the reaction Rh(MeCp)(chd)* → Rh(chd)* + (MeCp)* on Rh(211) precovered with 7.9 NH per nm², 1.78 nm² cell, chd: 1,3-cyclohexadiene by harmonic transition-state theory on RPBE//rev-vdW-DF2 (remark: getting through the layer probably has a higher barrier; may be too fast, as any rise to the separated fragments isn't counted) => log10(s$_r$) at 300 °C, with s$_r$ the reactive sticking coefficient without blocking by the layer -29.4
the reaction HCl* → Cl* + H* on Ru/Si-terminated CsCl-type RuSi(110) precovered with 3.1 Cl per nm², 0.97 nm² cell by harmonic transition-state theory on optB88-vdW//rev-vdW-DF2 (remark: the same calculation in rev-vdW-DF2 missed its lab check on clean surfaces' barriers; any barrier to entering the layer is left out) => log10(s$_r$) at 300 °C, with s$_r$ the reactive sticking coefficient without blocking by the layer -0.5
surface reaction CH$_3$CH(CH$_3$)OH_ads → CH$_3$C(CH$_3$)OH_ads + H_ads on Ir(111) with 2.9 × 10¹⁴ cm⁻² of preadsorbed PF$_3$, A = 1.03 nm² by harmonic transition-state theory on r2SCAN+rVV10//rev-vdW-DF2 (remark: the same calculation in rev-vdW-DF2 missed its lab check on clean surfaces' barriers; any barrier to entering the layer is left out; may be too fast, as any rise to the separated fragments isn't counted) => log10(s$_r$) at 300 °C, with s$_r$ the reactive sticking coefficient without blocking by the layer -0.2
the reaction SiH3Cl* → SiH2Cl* + H* on Si-terminated TaSi2(10-12) precovered with 7.9 Br per nm², 1.53 nm² cell by harmonic transition-state theory on rev-vdW-DF2 (remark: this method missed its lab check on clean surfaces' barriers; the layer has a lower arrangement that the search missed; the surface itself rearranges; may include a further rebuilding of the surface) => log10(s$_r$) at 300 °C, with s$_r$ the reactive sticking coefficient without blocking by the layer -11.5
the reaction RuCl2(CO)3* → RuCl2(CO)2* + CO* on Ru(0001) precovered with 3.9 Cl per nm², 1.02 nm² cell by harmonic transition-state theory on RPBE//rev-vdW-DF2 (remark: the saddle has no imaginary mode on a rigid slab; the layer rearranges into a higher form than its reference, and a lower one may exist; any barrier to entering the layer is left out; may be too fast, as any rise to the separated fragments isn't counted) => log10(s$_r$) at 300 °C, with s$_r$ the reactive sticking coefficient without blocking by the layer 0.0
elementary step TaCl$_5$* → TaCl$_4$* + Cl* on the Cl-precovered (7.2 per nm²) Al-terminated Al$_3$Ta(110) surface, A = 1.4 nm² by harmonic transition-state theory on optB88-vdW//rev-vdW-DF2 (remark: the same calculation in rev-vdW-DF2 missed its lab check on clean surfaces' barriers; the barrier may be far too high, as the path may not begin at the reactant's lowest pose; the surface itself rearranges; counts from the reactant's rearranged layer; may include a further rebuilding of the surface; DFT didn't follow the whole path; may be too fast, as any rise to the separated fragments isn't counted) => log10(s$_r$) at 300 °C, with s$_r$ the reactive sticking coefficient without blocking by the layer -8.7
H$_2$* → 2 H* on Si-terminated tetragonal WSi$_2$(112) with 9.6 Cl atoms per nm² preadsorbed, A = 1.24 nm² by harmonic transition-state theory on rev-vdW-DF2 (remark: this method missed its lab check on clean surfaces' barriers; the barrier may be far too high, as the path may not begin at the reactant's lowest pose; the saddle has no imaginary mode on a rigid slab; the surface itself rearranges; counts from the reactant's rearranged layer; the search may have missed a lower arrangement of the layer; may include a further rebuilding of the surface; DFT didn't follow the whole path) => log10(s$_r$) at 300 °C, with s$_r$ the reactive sticking coefficient without blocking by the layer -7.4
the reaction Si2Cl6* → 2 SiCl3* on Si-terminated tetragonal MoSi2(112) precovered with 16.9 Si per nm², 1.24 nm² cell by harmonic transition-state theory on optB88-vdW//rev-vdW-DF2 (remark: the same calculation in rev-vdW-DF2 missed its lab check on clean surfaces' barriers; the layer has a lower arrangement that the search missed; the surface itself rearranges; counts from the reactant's rearranged layer; a lower path, on which other bonds change too, may exist; DFT didn't follow the whole path; may be too fast, as any rise to the separated fragments isn't counted) => log10 of the reactive sticking probability at 300 °C -4.1
reaction SiH3CH3* → CH3* + SiH3* on Si-terminated IrSi(011) (axes b < a < c) precovered with 2.5 CH2CHCH2 per nm², A = 1.57 nm² by harmonic transition-state theory on RPBE//rev-vdW-DF2 => log10(s$_r$) at 300 °C, with s$_r$ the reactive sticking coefficient without blocking by the layer -28.8
dissociation of Al(CH$_3$)$_2$Cl* into Al(CH$_3$)Cl* and CH$_3$* on the Al-terminated Al$_3$Ti(110) slab precovered by N(CH$_3$)$_2$ at 3.6 per nm², A = 1.4 nm² by harmonic transition-state theory on optB88-vdW//rev-vdW-DF2 (remark: the same calculation in rev-vdW-DF2 missed its lab check on clean surfaces' barriers; the layer rearranges into a higher form than its reference, and a lower one may exist; no saddle, as the path falls straight to the products; may be too fast, as any rise to the separated fragments isn't counted) => log10(s$_r$) at 300 °C, with s$_r$ the reactive sticking coefficient without blocking by the layer -3.1
reaction CoCp(CO)2* → CoCp(CO)* + CO* on Si-terminated CoSi2(111) precovered with 6.1 Co per nm², A = 1.49 nm² by harmonic transition-state theory on rev-vdW-DF2 (remark: this method missed its lab check on clean surfaces' barriers; may be too fast, as any rise to the separated fragments isn't counted) => log10 of the reactive sticking probability at 300 °C 0.0
AlCl3* dissociation to AlCl2* + Cl* on the Al/Ir termination of IrAl(110), Cl-precovered at 7.8 nm⁻², periodic surface cell of 1.02 square nanometres by harmonic transition-state theory on RPBE//rev-vdW-DF2 (remark: the layer rearranges into a higher form than its reference, and a lower one may exist; only an estimate, as no saddle converged; may be too fast, as any rise to the separated fragments isn't counted) => log10(s$_r$) at 300 °C, with s$_r$ the reactive sticking coefficient without blocking by the layer -32.0